DFT results

compound; space group; case; theory; result
KHg4Bi2As; P4/mmm; -; DFT-HSE06; density of states within about 0.4 eV of the Fermi energy 0.315 states/eV per atom
Ti₂V₃C₄; C2/m; -; PET-OMAD-S (machine-learned potential); V/N 10.1 Å³ per atom
GdFeO3-type BiRhO₃(001) surface; -; thickness t = 8.0 Å; DFT-PBEsol; ionization potential (IP) 4.13 eV
Mg2Tl; P-62m; (10-10) surface, 21.1 Å film; rVV10+SOC; surface energy σ 0.63 J/m^2